Computed values

r2SCAN meta-GGA predicts that Co substituting for Ni at the coincidence interface of NiAl(110) with Si-terminated 3C-SiC(111) (one solute per 1.16 nm² of interface, lattice-matched at 10:14 surface cells with a 10.9° twist, mismatch strain of 1.4% and -0.6% taken up by SiC) (remark: not checked against measurements; an idealized interface, with no sites tried inside the SiC; includes a transfer of charge that parted faces wouldn't have) has a surface segregation energy from a substitutional site in bulk NiAl to the SiC fracture surface (negative if favorable) of 1.24 eV.